Computed values

Task: estimate the PBEsol on HSE06 geometries result for substitutional mercury on the aluminum site in α-Al2O3 (charge 0, spin 1/2, about C1 symmetry, nucleus: O with 3 Al at 1.82 to 1.94 Å and 1 Hg at 2.08 Å, 3.0 Å from the atom with the most spin) (remark: the sign means little, as η is near 1).
Answer: electric quadrupole interaction constant eQV_zz/h of O-17 -2.62 MHz

Task: estimate the DFT (PBEsol) result for Al3Nb (I4/mmm) (D022 structure, in shear on (001) along [110], other stresses relaxed) (remark: the same calculation in r2SCAN missed its lab check; in r2SCAN an instability sets in before the peak).
Answer: ideal shear strength τ_max (first peak of true stress vs. strain) 17.6 GPa

Task: estimate the PBEsol on HSE06 geometries result for substitutional molybdenum on the titanium site in rutile TiO2 (P4_2/mnm) (charge +1, spin 1/2, about Cs symmetry, nucleus: Ti with 6 O at 1.94 to 2.01 Å, 3.6 Å from the atom with the most spin, mean of 2 alike) (remark: hardly checked against measurements for such a metal; its structure isn't quite that of the measured centre).
Answer: isotropic part of the ⁴⁷Ti hyperfine tensor -4.19 MHz and axial component of the ⁴⁷Ti hyperfine tensor, (A∥ − a_iso)/2 -0.58 MHz

Task: estimate the binary-encounter-Bethe (BEB) theory on G0W0 levels//ωB97X-D3(BJ) result for gaseous C2H5Br (name: bromoethane) (remark: not checked against measurements).
Answer: total electron ionization cross section at 100 eV 9.81 Å², total electron ionization cross section at 200 eV 7.52 Å², total electron ionization cross section at 500 eV 4.29 Å² and total electron ionization cross section at 1000 eV 2.57 Å²